RPBE on r2SCAN geometries gives dissolved Sb in TiC in Fm-3m (rich limits set by the pure elements or spontaneous vacancies, ignoring other compounds) (remark: not checked against measurements) an activation energy for interstitial diffusion at equilibrium under Ti-rich conditions, referenced to the most stable site of 8.28 eV and an activation energy for interstitial diffusion at equilibrium under C-rich conditions, referenced to the most stable site of 8.78 eV.

r2SCAN+rVV10 gives Al- and H-doped o-Hf₀.₅Zr₀.₅O₂ (Pca2₁), Al on 6.25% of cation sites and H on 3.12% of anion sites (σ = 0, Hf₁₅Zr₁₅Al₂O₆₂H₂ SQS (one configuration), monodomain, direction 1 = longest axis, direction 3 = +P defined from the fluorite structure) (remark: not checked against measurements) an elastic constant C11 of 354 GPa, an elastic constant C22 of 390 GPa, an elastic constant C33 of 388 GPa, an elastic constant C23 of 132 GPa, an elastic constant C13 of 109 GPa and an elastic constant C12 of 139 GPa.

HSE06 ΔSCF on r2SCAN geometries gives an O atom (neighbours Ga at 1.86 Å (which has 4 O), Ga at 1.91 Å (5 O), In at 2.17 Å (5 O)) in amorphous 1:4:1 indium-gallium-zinc oxide (quenched, defect-free, sample ID 3) (remark: not checked against measurements; a learned potential made the glass) an O 1s core-level shift (CLS) from the mean O binding energy in the pristine film of -0.37 eV.

PBEsol on r2SCAN geometries gives Ni migration by the vacancy mechanism in IrSi in Pnma (on Ir's site, paired with a vacancy of Ir, axes b < a < c) (remark: not checked against measurements; an upper bound; activation energies built on it missed their lab check) an Em along [010] of 3.06 eV, an upper limit of the migration energy within the (100) plane of 3.12 eV, an Em (3D), upper bound of 3.12 eV and a maximum saddle-point energy of the dopant-moving jumps, with the lowest dopant–vacancy pair as zero of 2.51 eV.

r2SCAN gives Mg on Si's site next to Si on N's site in beta-Si3N4 in P63/m (charge +1, on the N site with 3 Si at 1.73 Å) (remark: such values missed their lab check; the frozen core may make Si's shifts 10 to 20% too large) an initial-state chemical shift of the silicon 2p binding energy for one atom 2.0 Å from the centre of the defect, referenced to the perfect lattice of -0.45 eV, an initial-state chemical shift of the silicon 2p binding energy for one atom 2.9 Å from the centre of the defect, referenced to the perfect lattice of 0.67 eV, an initial-state chemical shift of the silicon 2p binding energy for one atom 3.0 Å from the centre of the defect, referenced to the perfect lattice of 0.80 eV and an initial-state Si 2p core-level binding-energy shift relative to the perfect crystal, averaged over 2 atoms 3.3 Å from the defect center of 0.38 eV.

transition-state theory on r2SCAN+rVV10 gives a single Ti adatom on Cu(110) under 3% of biaxial compression (remark: not checked against measurements; the adatom is metastable, as it's lower once it enters or rearranges the surface) a site-to-site jump frequency per path along the easiest direction at 25 °C of 2.5e+09 s⁻¹, a site-to-site jump frequency per path along the easiest direction at 100 °C of 1e+10 s⁻¹, a site-to-site jump frequency per path along the easiest direction at 250 °C of 5e+10 s⁻¹ and a site-to-site jump frequency per path along the easiest direction at 400 °C of 1.2e+11 s⁻¹.

HISS predicts that interstitial H in amorphous In2O3 (in cells of 150 atoms) (S4 (150-atom structural model)) (remark: a learned potential made the glass; not checked against measurements) has an E_CBM − ε(+1/-1) for the lowest-energy site at each q (hydride only at q = -1) of -1.23 eV and an energy separation EC − ET for the +1/-1 transition between the lowest-energy sites of the two charge states of -0.61 eV.

ωB97X-D3(BJ) gives the product complex of the gas-phase protolysis NiCp(NO) + HCOOH → Ni(HCOO)(NO) + CpH (singlet) (remark: spin-contaminated) a ΔS(298 K, 1 bar) relative to separated reactants of -132.2 J/(mol K), an overall charge on the first reactant's atoms by Hirshfeld (stockholder) partitioning of 0.27 e and a magnitude of the summed atomic spin populations of the first reactant of 0.08.

r2SCAN gives an O atom (bonded to 4 In at 2.19 to 2.44 Å) in amorphous In-Zn oxide (In:Zn = 5:1) (defect-free, quenched sample 4) (remark: such values missed their lab check; a learned potential made the glass) a ¹⁷O NMR quadrupolar coupling parameter C_Q of 2.56 MHz and a quadrupolar asymmetry of 0.70.

HSE06 ΔSCF on r2SCAN geometries gives a Ga-for-Hf substitution next to a Ta-for-Hf substitution in HfZrO₄ (HZO) in Pc (polar orthorhombic phase, Hf and Zr in alternate (001) planes, charge 0, atom: Ta with 7 O at 1.93 to 2.24 Å, part of the defect) (remark: such values missed their lab check, which had only other elements; the frozen core may make Ta's shifts 10 to 20% too large) a Ta 4f BE shift referenced to the tantalum-on-hafnium defect with charge +1 of -0.35 eV.

rev-vdW-DF2 predicts that the reaction Ni(tmeda)(CH3)Cl* + H* → Ni(tmeda)Cl* + CH4* on Al-terminated Ni2Al3(10-11) (tmeda: tetramethylethylenediamine) (remark: this method puts whole depositions too far uphill; a bond is so stretched that an adsorbate may be little more than its pieces) has a reaction energy relative to isolated adsorbed species, without coadsorbate interactions of -0.35 eV.

PBEsol gives diffusion of the pair of substitutional Ag and a vacancy on Ru sites along the Σ5 (310)[001] symmetric tilt grain boundary in CsCl-type RuAl (remark: not checked against measurements) a defect segregation energy with respect to bulk RuAl (negative = bound) of -1.43 eV.

DD-r2SCAN gives a Cl-for-O substitution in monoclinic zirconia in P2₁/c (O site with Zr coordination number 3 and average bond distance 2.09 Å, supercell moment 0 μB for charge +3, 1 μB for charge +2, metastable atomic arrangement for charge +2) (remark: it has rearranged away from the named sites; the same atoms are lower as another defect; one charge is never the lowest (negative U); from an extrapolated curve; such values missed their lab check) a lattice relaxation energy in charge state +3, starting from the relaxed structure of charge state +2 of 2.38 eV.

r2SCAN molecular dynamics gives the recoil ejection of F from the surface of rearranged form of fluorinated wurtzite ZnO(10-10), with F (single trajectory, F bonded to 3 Zn atoms of the slab and 1.93 Å lower than the highest atom, given 7.238 eV of kinetic energy along the outward normal, 1.34 nm² supercell, T = 0 K) a potential energy gained by the system at time 6.35 fs of 0.46 eV, a potential energy gained by the system at time 13.07 fs of 1.59 eV, a potential energy gained by the system at time 19.28 fs of 2.74 eV, a potential energy gained by the system at time 27.92 fs of 4.02 eV, a potential energy gained by the system at time 38.43 fs of 5.05 eV and a potential energy gained by the system at time 49.03 fs of 5.58 eV.

r2SCAN gives a Se-for-O substitution in PbZrO₃ (lead zirconate) in Pbam (4f site, 2 × Zr at mean 2.05 Å) a nearest-neighbour distance dNN of Se (neighbour: O), charge +6 of 1.74 Å, a selenium displacement from the lattice site in the +6 charge state of 1.97 Å, a nearest-neighbour distance dNN of Se (neighbour: Zr), charge 0 of 2.52 Å, a selenium displacement from the lattice site in the 0 charge state of 0.06 Å, a nearest-neighbour distance dNN of Se (neighbour: Zr), charge -2 of 2.56 Å and a selenium displacement from the lattice site in the -2 charge state of 0.08 Å.

rev-vdW-DF2 gives Hf(HCl)(NH2)Cp2Cl adsorbed on Hf/N-terminated HfN(100) (remark: an adsorbate's ring lies on the surface, and has nearly left its metal; some starts fell apart, so it may be short-lived) a shortest interfacial Hf–N bond, adsorbate Hf to surface N of 2.17 Å, a nearest-neighbor distance from adsorbate Hf to surface Hf of 2.99 Å, a shortest interfacial C–Hf bond, adsorbate C to surface Hf of 2.37 Å, a shortest interfacial Cl–Hf bond, adsorbate Cl to surface Hf of 2.66 Å, a shortest interfacial N–Hf bond, adsorbate N to surface Hf of 2.26 Å and a largest C-C bond length inside the adsorbate of 1.50 Å.